Sc5 Sn1 Te5 (C2/m) by MACE-MPA-0 (machine-learned potential) → formation energy per atom -1.12 eV atom⁻¹
Al1 As1 Ga3 P3 (Pm) by PBEsol → formation energy per atom -0.41 eV atom⁻¹
S2 Se2 Y3 (C2/m) by BEEF-vdW (remark: doubtful: it includes the strain energy of another functional's geometry) → formation energy per atom -2.04 eV atom⁻¹
Sc2TiB6 (P6/mmm) by r2SCAN-L (remark: doubtful: it includes the strain energy of another functional's geometry) → formation energy per atom -0.92 eV atom⁻¹
Ga1 N1 Nb1 Ta2 (Cmc2_1) by r2SCAN → formation energy per atom -0.75 eV atom⁻¹
Ag2 Ba1 Pd1 (R-3m) by LDA → formation energy per atom -0.23 eV atom⁻¹
Ba1 La2 Zn3 (P4/mmm) by r2SCAN → formation energy per atom -0.27 eV atom⁻¹
Ca2LaSbO6 (P21/c) by HSE06 → formation energy per atom -2.67 eV atom⁻¹
As4 Nb1 Ta1 (P2/m) by LDA (remark: doubtful: it includes the strain energy of another functional's geometry) → formation energy per atom -0.55 eV atom⁻¹
Cl1 Hf1 Se2 Tl1 (P2_1/m) by r2SCAN+rVV10 → formation energy per atom -1.41 eV atom⁻¹
Co2 Ir4 Ru3 (Immm) by PET-OMat-S (machine-learned potential) → formation energy per atom 0.03 eV atom⁻¹
Al8 Cu1 Rh2 (C2/m) by HSE06 (remark: doubtful: it includes the strain energy of another functional's geometry) → formation energy per atom -0.57 eV atom⁻¹
K2Li2ThS4 (C2/m) by r2SCAN → formation energy per atom -1.83 eV atom⁻¹
H1 S1 Sc1 (P-6m2) by LDA (remark: doubtful: it includes the strain energy of another functional's geometry) → formation energy per atom -1.63 eV atom⁻¹
IrRhGe4 (I41/amd) by r2SCAN-L (remark: doubtful: it includes the strain energy of another functional's geometry) → formation energy per atom -0.19 eV atom⁻¹
6H-Ba4Ta2O9 (P6_3/m) by PBEsol → formation energy per atom -3.07 eV atom⁻¹
TiTaWRu (P4mm) by r2SCAN → formation energy per atom -0.38 eV atom⁻¹
Ag1 Cs4 Cu1 Nb2 S8 (F222) by r2SCAN → formation energy per atom -1.28 eV atom⁻¹
Al1 P3 Si1 (Pnma) by PET-OMAD-S (machine-learned potential) → formation energy per atom -0.34 eV atom⁻¹
In7N2P3As2 (Cm) by SOGGA (remark: doubtful: it includes the strain energy of another functional's geometry) → formation energy per atom -0.02 eV atom⁻¹
CrIr5 (Cmmm) by mBEEF (remark: doubtful: it includes the strain energy of another functional's geometry) → formation energy per atom -0.13 eV atom⁻¹
Bi1 Sc3 Te2 (I4/mmm) by PBEsol → formation energy per atom -1.03 eV atom⁻¹
Co7 Cu4 Ru3 (P3m1) by OFR2 (remark: doubtful: it includes the strain energy of another functional's geometry) → formation energy per atom 0.15 eV atom⁻¹
Co1 Hf8 Rh1 Ru2 (I4/mmm) by MACE-MPA-0 (machine-learned potential) → formation energy per atom -0.45 eV atom⁻¹